Calculated properties

Crystal	Space group	System	Method	Nearest-neighbor distance averaged over all atoms [angstrom]	avg. NN distance at the Au site (6 neighbors) [angstrom]
Au1 N1 O3	R3c	with the lattice vectors of AgNO3	GGA-PBEsol	1.489	2.465